Calculated properties

Calculations on La_Hf–V_O complex at the 180° (010) domain wall in orthorhombic Pca2_1 HfO2 (Pbca-type DW (tetragonal-mode reversal, no polar-layer shift), charge state +1, complex at (0, 0, 0) and (-0.25, -0.25, -0.25) of the nonpolar parent, 3-coordinate O site, 53 Å² of DW per complex, DW migration with O crossing the cation plane) with r2SCAN+rVV10 (remark: not checked against measurements) yield a barrier for the same area of wall without the defect of 0.826 eV.

With r2SCAN+rVV10, we obtain for V_O at the 180° (010) domain wall in orthorhombic Pca2_1 HfO2 (tetragonal mode in antiphase across the wall, in-register polar layers (Pbca-like), +1 charge state, defect position (0.25, 0.25, 0.25) in nonpolar parent cell units, O site of coordination number 4, one defect every 53 Å² of wall, wall motion via oxygen crossing the cation layer) (remark: not checked against measurements) a barrier for the same area of wall without the defect of 0.826 eV.